With r2SCAN, we obtain for monoclinic Nb2TiMoO8 (Cm) (remark: not the ground state; doubtful) a volume of 13.2 Å³/atom.

Calculations on orthorhombic ScBAs2 (Amm2) with r2SCAN yield a density of states within about 0.4 eV of the Fermi level of 0.211 states/eV per atom.

Calculations on orthorhombic BAl3Sb2As2 (Amm2) with PBEsol yield a lowest optical phonon at the zone centre (negative if imaginary) of 39.93 cm⁻¹.

Calculations on tetragonal FePt2Ni9 (P4/mmm) ((110) biaxial strain, ε = +1%) with CHGNet 0.3.0 (machine-learned potential) yield an energy relative to the unstrained cell of 1.714 meV/atom and a mean in-plane stress, positive in tension of 2.260 GPa.